Simulation summary

Formula; Symmetry; Case; experimental value; Method; Calculated band-gap energy [eV]
Sr-Ag-Bi compound SrAgBi; F-43m; (110) surface plane, 7.5 Å thick; -; r2SCAN+D3(BJ); 0.6
Mg-La-Cu compound MgLa4Cu; P4/mmm; -; -; DFT (PBEsol); 0.0
MoO2Cl2; Cc; -; -; r2SCAN+rVV10; 2.3
niobium nickel germanide (NbNiGe); Pnma; (010) surface plane, 5.6 Å thick; -; hybrid DFT (HSE06); 0.0
B2 UAs; -; (110) surface plane, 12.2 Å thick; bulk UAs (Fm-3m): band gap 0 eV (a metal, no gap); DFT (r2SCAN); 0.0
sodium indium sulfide (Na5InS4); P2_1/m; -; -; hybrid DFT (HSE06); 3.1
Cd2ZnS2Te; Imm2; (010) surface plane, 8.4 Å thick; -; hybrid DFT (HSE06); 1.8
Co-Ni-Cu-Ru compound Co4Ni4Cu5Ru; Pm; -; -; hybrid DFT (HSE06); 0.0